First-principles data

According to harmonic transition-state theory on RPBE//rev-vdW-DF2, the reaction Ir(cyclo[CCH2CH2CHCHCH2CH2CH])(EtCp)* → Ir(EtCp)* + cyclo[CCH2CH2CHCHCH2CH2CH]* on Ir(211) (remark: the barrier may be far too high, as the path may not begin at the reactant's lowest pose; only an estimate, as no saddle converged) has a log10 of the forward rate constant in s⁻¹ (200 °C) of -1.0, a log10 of the forward rate constant in s⁻¹ (300 °C) of 1.9, a log10 of the forward rate constant in s⁻¹ (400 °C) of 3.9 and a log10 of the backward rate constant in s⁻¹ (300 °C, per site at unit coverages) of -5.7. According to harmonic transition-state theory on rev-vdW-DF2, the decomposition of surface-bound CH to surface-bound carbon and hydrogen atoms on nickel/silicon-terminated NiSi(111) (remark: this method missed its lab check on barriers) has a log10 of the forward rate constant in s⁻¹ (200 °C) of -4.0, a log10 of the forward rate constant in s⁻¹ (300 °C) of -1.0 and a log10 of the forward rate constant in s⁻¹ (400 °C) of 1.2. At the harmonic transition-state theory on r2SCAN+rVV10//rev-vdW-DF2 level, the reaction CH3C(CH2)C(CH2)(CH3)O* → CH3C(CH)C(CH2)(CH3)O* + H* on Ru(0001) (remark: the same calculation in rev-vdW-DF2 missed its lab check on barriers) shows a log10 of the forward rate constant in s⁻¹ (200 °C) of 9.8, a log10 of the forward rate constant in s⁻¹ (300 °C) of 10.4, a log10 of the forward rate constant in s⁻¹ (400 °C) of 10.8 and a log10 of the backward rate constant in s⁻¹ (300 °C, per site at unit coverages) of 5.5. According to harmonic transition-state theory on optB88-vdW//rev-vdW-DF2, the reaction Ru(chd)* → Ru(cyclo[CH2CHCHCHCHCH])* + H* on Ru/Si-terminated CsCl-type RuSi(110) (chd: 1,3-cyclohexadiene) (remark: the same calculation in rev-vdW-DF2 missed its lab check on barriers; the barrier may be too low, as DFT didn't follow the whole path) has a log10 of the forward rate constant in s⁻¹ (200 °C) of 8.6, a log10 of the forward rate constant in s⁻¹ (300 °C) of 9.4, a log10 of the forward rate constant in s⁻¹ (400 °C) of 10.0 and a log10 of the backward rate constant in s⁻¹ (300 °C, per site at unit coverages) of 9.3. According to harmonic transition-state theory on rev-vdW-DF2, CNH2* → NH2* + C* on Mo(110) (remark: this method missed its lab check on barriers) has a log10 of the forward rate constant in s⁻¹ (200 °C) of 3.0, a log10 of the forward rate constant in s⁻¹ (300 °C) of 4.8, a log10 of the forward rate constant in s⁻¹ (400 °C) of 6.1 and a log10 of the backward rate constant in s⁻¹ (300 °C, per site at unit coverages) of -2.8. According to harmonic transition-state theory on RPBE//rev-vdW-DF2, CH2NH2* → CH2* + NH2* on Rh(111) has a log10 of the forward rate constant in s⁻¹ (200 °C) of -2.0, a log10 of the forward rate constant in s⁻¹ (300 °C) of 0.7, a log10 of the forward rate constant in s⁻¹ (400 °C) of 2.6 and a log10 of the backward rate constant in s⁻¹ (300 °C, per site at unit coverages) of 1.0. According to harmonic transition-state theory on r2SCAN+rVV10//rev-vdW-DF2, the reaction CCHCHCHCO* → CHCHCHC* + CO* on Ni(111) (remark: the same calculation in rev-vdW-DF2 missed its lab check on barriers) has a log10 of the forward rate constant in s⁻¹ (200 °C) of 7.8, a log10 of the forward rate constant in s⁻¹ (300 °C) of 8.8, a log10 of the forward rate constant in s⁻¹ (400 °C) of 9.5 and a log10 of the backward rate constant in s⁻¹ (300 °C, per site at unit coverages) of 2.6. At the harmonic transition-state theory on r2SCAN+rVV10//rev-vdW-DF2 level, the reaction Mo((CH3)3CN)2(NH3)* → Mo((CH3)3CN)(NH3)* + (CH3)3CN* on Mo/N-terminated β-Mo2N(001) (remark: the same calculation in rev-vdW-DF2 missed its lab check on barriers; the program warned about an electronic state) shows a log10 of the forward rate constant in s⁻¹ (200 °C) of -2.7, a log10 of the forward rate constant in s⁻¹ (300 °C) of -0.1, a log10 of the forward rate constant in s⁻¹ (400 °C) of 1.8 and a log10 of the backward rate constant in s⁻¹ (300 °C, per site at unit coverages) of 5.2.